DFT results

With DFT-PBEsol, we obtain for ordered Mg3Si0.5Ge1.5 (Amm2, #38) a density of electronic states g(E) within roughly 0.4 eV on either side of the Fermi level of 0.308 states/eV per atom. Calculations on Pt9Ca2Sr (R-3m, #166) with OFR2 yield a density of electronic states g(E) within roughly 0.4 eV on either side of the Fermi level of 0.566 states/eV per atom. Calculations on SnNb2Ca2Ge (Cmcm, #63) (under uniaxial strain of +1% in the [010] direction) with DFT (r2SCAN) yield a density of electronic states g(E) within roughly 0.4 eV on either side of the Fermi level of 0.605 states/eV per atom, an E(ε) − E(0) of 0.595 meV per atom and a uniaxial normal stress (compression negative) of 0.795 GPa. Calculations on Ag3SnTe4 (Pmn21) with DFT (r2SCAN) yield a density of electronic states g(E) within roughly 0.4 eV on either side of the Fermi level of 0.486 states/eV per atom. With DFT (LDA), we obtain for pyrochlore Ir2Bi2O7 ((111) biaxial strain, ε = +0.75%) a density of electronic states g(E) within roughly 0.4 eV on either side of the Fermi level of 0.348 states/eV per atom. With r2SCAN-L, we obtain for In3Ni8Ag (R3m, #160) (at 2.5 gigapascals) a density of electronic states g(E) within roughly 0.4 eV on either side of the Fermi level of 1.062 states/eV per atom. With BEEF-vdW, we obtain for VW3Se8 (P-6m2, #187) a density of electronic states g(E) within roughly 0.4 eV on either side of the Fermi level of 0.172 states/eV per atom, a near-E_F spin polarization of -22.47 % and a maximum local spin moment of 0.931 Bohr magnetons. With HSE06+D3(BJ), we obtain for Pt3VSe4Te4 (P3m1, #156) (ferromagnetic (10-10) planes stacked antiferromagnetically) a density of electronic states g(E) within roughly 0.4 eV on either side of the Fermi level of 0.193 states/eV per atom and a maximum local spin moment of 1.901 Bohr magnetons.